| Formula | Space group | Method | Net magnetic moment [μB/atom] |
|---|---|---|---|
| C10H10Cl4CuN2S | P-1 | r²SCAN+rVV10 | 0.0 |
| lithium molybdenum oxide (Li7MoO6) | P1 | r²SCAN+U | 0.1 |
| copper nickel manganese telluride (CuNiMnTe3) | P21/m | r²SCAN+rVV10 | 0.5 |
| lithium silver iridium oxide (LiAg3Ir2O6) | C2/m | r2SCAN | 0.2 |